Simulation summary

## Pb3GeSi10 in R3m
MACE-MPA-0 (machine-learned potential) results
elastic constant C44: 6.31 GPa
Poisson's ratio (Hill average): 0.385

## Na2AgNbO4 in I-42m
MACE-MPA-0 (machine-learned potential) results
bulk modulus: 46 GPa

## In$_{4}$Ga$_{2}$N$_{3}$As$_{3}$ in P3m1, #156
HSEsol results
calculated band gap: 0.00 eV

## MoWNb$_{2}$S$_{4}$Se$_{4}$ in Pmm2, #25
HSE06+D3(BJ) results
density of states within about 0.4 eV of the Fermi level: 0.333 states/eV per atom

## Ge$_{3}$Si$_{3}$C$_{2}$ in R3m, #160
MACE-MPA-0 (machine-learned potential) results
lowest optical phonon at the zone centre (negative if imaginary): 63.47 cm⁻¹

## Cs6OS2 in P-3m1
r2SCAN+D4 results
mean electron effective mass: 0.46 m_e

## NaNSe$_{3}$ in R$\bar{3}$c, #167
LDA results
remark: doubtful: it includes the strain energy of another functional's geometry
formation energy: 0.18 eV/atom

## tetragonal Ag2CuTaTe4 in P-42m, No. 111, at p = 6 GPa
PBEsol results
calculated band gap: 0.74 eV